Simulation summary

Calculations on the (210) surface of ScSbS3 in Pna21 with r2SCAN yield an ionization potential of 5.8 eV.
With r2SCAN+U, we obtain for Ni2(TeO3)F2 in Pnma a density of 5.69 g/cm³ and an energy above competing phases of -21 meV/atom.
Calculations on Sc4Rh3Ir in P4/mmm with r2SCAN yield a formation energy of -1.1 eV/atom.
Calculations on LiSrAgSiS4(100) in I-4 with r2SCAN+rVV10 yield an ionization potential of 5.9 eV.
With r2SCAN, with independent particles, we obtain for Y3Zn2Al2Ge4As in P2/m a film's extinction coefficient k at 365 nm of 2.66 and a film's refractive index n at 365 nm of 3.34.
With r2SCAN, we obtain for Nb9O8N in P4/mmm a shear modulus of 159 GPa and a Young's modulus of 396 GPa.
Calculations on TiTa10Nb3C7 in P3m1 with r2SCAN yield a formation energy of -0.7 eV/atom.
With r2SCAN, we obtain for Pd3ZnAl2 in Pmma a formation energy of -0.8 eV/atom.
Calculations on TaNb6Al(102) in Pmm2 with r2SCAN yield a surface energy of 2.5 J/m2.
With Boltzmann equation in PET-OMat, on a structure that the potential relaxed and DFT didn't, we obtain for Bi8Ni8O23 in Pmc21 (temperature: 300) a share of the lattice thermal conductivity that is tunnelling between modes at 300 K by the Boltzmann equation in a learned potential of 16.34 %, a share of the heat-carrying phonons' scattering that is by four-phonon collisions at 300 K by the Boltzmann equation in a learned potential of 3.7 %, a free path beyond which half of the heat is carried at 300 K by the Boltzmann equation in a learned potential of 60.8 nm, a lattice thermal conductivity along a at 300 K by the Boltzmann equation in a learned potential of 2.49 W/(m K), a lattice thermal conductivity along b at 300 K by the Boltzmann equation in a learned potential of 1.99 W/(m K) and a lattice thermal conductivity along c at 300 K by the Boltzmann equation in a learned potential of 2.35 W/(m K).
Calculations on As2Se5 in Fdd2 with DD-RSH-CAM with spin-orbit coupling yield a calculated band gap of 2.7 eV.
With r2SCAN, we obtain for B2 MgAg a shear modulus of 32 GPa and a Young's modulus of 84 GPa.